DFT results

formula & symmetry & method & single-crystal elastic constant C44 [GPa] & single-crystal elastic constant C55 [GPa] & single-crystal elastic constant C66 [GPa] \\
\hline
thorium rhenium boride ThReB₄ & Cmmm, #65 & r²SCAN & 218 & 181 & 217 \\